First-principles data

1. Ga₅Al₃Se₆S₂ (P3m1), neutral Se vacancy (site 6 of 6), 48-atom supercell: PBE+D3(BJ) mean outward relaxation of the nearest neighbours around the defect -0.379 Å, max. displacement of host atoms 0.383 Å
2. La2Sb (I4/mmm), neutral Sb vacancy, 30-atom cell: PBEsol mean outward relaxation of the nearest neighbours around the defect 0.022 Å, max. displacement of host atoms 0.058 Å
3. Hf₅CN₄ (Immm), neutral Hf vacancy (site 2 of 3), 30-atom supercell: PBEsol mean outward relaxation of the nearest neighbours around the defect 0.082 Å, max. displacement of host atoms 0.097 Å
4. Al₄P₃As (Amm2), neutral Al-on-As antisite defect, 32-atom supercell: PBE mean outward relaxation of the nearest neighbours around the defect 0.099 Å, max. displacement of host atoms 0.131 Å